Computed values

According to DFT-HSE06, PrNdF6 (space group C2) (remark: 4f levels left out) has a calculated smallest direct gap of 9.99 eV.

According to r2SCAN+rVV10, Er3NiRhSi4 (space group P-6) has a formation energy of -0.93 eV/atom.

According to r2SCAN+rVV10, CsIr4Al3Sb (space group P4/nmm) has a shear elastic modulus of 38 GPa and an elastic modulus of 93 GPa.

At the DFT-HSE06 level, Y4As2Se3 (space group C2/m) shows a calculated smallest direct gap of 1.28 eV and a calculated band gap including spin-orbit coupling of 0.78 eV.

According to DFT-r2SCAN, Cu2FeS3 (space group Imm2) has a formation energy of -0.44 eV/atom.

At the r2SCAN+rVV10 level, Ag6BiO8(CO3) (space group R3m) (remark: the magnetic order is undecided) shows a net magnetic moment μ of 0.03 μ_B/atom.

According to DFT-HSE06, Gd2Mo3O12 (space group P-421m) has a calculated smallest direct gap of 5.10 eV and a calculated band gap including spin-orbit coupling of 5.08 eV.

According to DFT-r2SCAN, an O interstitial (O(i)) in HfMnSi (space group Pnma) has an E_b of one added O atom of 1.81 eV, a relaxation volume of one O interstitial of 8.7 Å³ and a ΔM_tot of the cell on adding one O atom of 0.07 μB.

At the DFT-r2SCAN level, CdZnPBr (space group I212121) shows a volumetric mass density of 4.53 g cm⁻³, an E_hull (compound itself excluded from the hull) of 32 meV per atom and a cohesive energy per atom of 2.34 eV/atom.

According to DFT-r2SCAN, Y3Cu3P4 (space group R-3m) has a volumetric mass density of 5.36 g cm⁻³, an E_hull (compound itself excluded from the hull) of 34 meV per atom, a cohesive energy per atom of 4.91 eV/atom and a density of states at the Fermi level of 0.08 per eV per atom.

At the DFT-r2SCAN level, the (0001) surface of SrIr2O6 (space group P-31m) shows a surface energy γ of 0.88 J m⁻².

At the r2SCAN+rVV10 level, the (001) surface of Cs2LiMgAsTe (space group P21/m) shows an ionization potential (semilocal DFT) of 1.80 eV and an electron affinity χ from a semilocal functional of 0.03 eV.